Calculated properties

Q: What does r²SCAN give for SnMg4Si in No. 166 (evaluated at temperature T = 600 K)?
A: The 50% thermal conductivity accumulation frequency at 100 nm grain size is 76 cm⁻¹ and the 90% thermal conductivity accumulation frequency at 100 nm grain size is 216 cm⁻¹.

Q: What does r2SCAN+rVV10 give for Sc2CeRb2S6 in No. 12 (evaluated at temperature T = 600 K)?
A: The 50% thermal conductivity accumulation frequency at 100 nm grain size is 54 cm⁻¹ and the 90% thermal conductivity accumulation frequency at 100 nm grain size is 184 cm⁻¹.

Q: What does r²SCAN give for Cr4MnMgSe8 in No. 216 (evaluated at temperature T = 600 K)?
A: The 50% thermal conductivity accumulation frequency at 100 nm grain size is 55 cm⁻¹ and the 90% thermal conductivity accumulation frequency at 100 nm grain size is 117 cm⁻¹.

Q: What does r2SCAN+rVV10 give for ScOCl in No. 59 (evaluated at temperature T = 300 K)?
A: The 50% thermal conductivity accumulation frequency at 100 nm grain size is 143 cm⁻¹ and the 90% thermal conductivity accumulation frequency at 100 nm grain size is 418 cm⁻¹.

Q: What does r²SCAN give for Ca2RuSbO6 in P21/c (at 600 K)?
A: The 50% thermal conductivity accumulation frequency at 100 nm grain size is 85 cm⁻¹ and the 90% thermal conductivity accumulation frequency at 100 nm grain size is 261 cm⁻¹.

Q: What does r²SCAN give for SrMg2WN4 in Pmn21 (at 300 K)?
A: The 50% thermal conductivity accumulation frequency at 100 nm grain size is 71 cm⁻¹ and the 90% thermal conductivity accumulation frequency at 100 nm grain size is 233 cm⁻¹.

Q: What does r²SCAN give for CdMg2O3 in No. 164 (evaluated at temperature T = 600 K)?
A: The 50% thermal conductivity accumulation frequency at 100 nm grain size is 149 cm⁻¹ and the 90% thermal conductivity accumulation frequency at 100 nm grain size is 364 cm⁻¹.

Task: estimate the r2SCAN+rVV10 result for ZrSe2S in No. 11 (evaluated at temperature T = 300 K).
Answer: 50% thermal conductivity accumulation frequency at 100 nm grain size 66 cm⁻¹ and 90% thermal conductivity accumulation frequency at 100 nm grain size 165 cm⁻¹

Task: estimate the r2SCAN+rVV10 result for CaHI in No. 129 (evaluated at temperature T = 300 K).
Answer: 50% thermal conductivity accumulation frequency at 100 nm grain size 52 cm⁻¹ and 90% thermal conductivity accumulation frequency at 100 nm grain size 147 cm⁻¹

Task: estimate the r²SCAN result for kyanite-type Al2GeO5 (evaluated at temperature T = 600 K).
Answer: 50% thermal conductivity accumulation frequency at 100 nm grain size 112 cm⁻¹ and 90% thermal conductivity accumulation frequency at 100 nm grain size 291 cm⁻¹

Q: What does r²SCAN give for PbBaGeO4 in No. 19 (evaluated at temperature T = 600 K)?
A: The 50% thermal conductivity accumulation frequency at 100 nm grain size is 32 cm⁻¹ and the 90% thermal conductivity accumulation frequency at 100 nm grain size is 202 cm⁻¹.

Task: estimate the r²SCAN result for K3AuSn4 in Pmmn (at 300 K).
Answer: 50% thermal conductivity accumulation frequency at 100 nm grain size 25 cm⁻¹ and 90% thermal conductivity accumulation frequency at 100 nm grain size 58 cm⁻¹